In9Al2GaTe3Se9 in P31m, No. 157, +2% isotropic strain within the (0001) plane by PBE+D3(BJ) => E(ε) − E(0) 5.560 meV atom⁻¹, mean in-plane stress (negative in compression) 1.438 GPa
H4MnO2Br2 in C2/m, No. 12, uniaxially strained by +2% along [010] by DFT-PBEsol (remark: not the ground state) => total magnetic moment per atom 0.56 μ_B/atom
CuIn in R-3m, No. 166 by WC => density of states within about 0.2 eV of the Fermi energy 0.365 states/eV per atom, average Fermi velocity 11.88 10⁵ m/s
Mn2Ni4ZnGe in C2/m, No. 12, uniaxially strained by -1.2% along [001] by MACE-MPA-0 (machine-learned potential) => average volume per atom 12.1 Å³/atom